Simulation summary

r²SCAN gives Mg2InN in Cmcm a magnetic moment per atom of 0.0 Bohr magnetons per atom.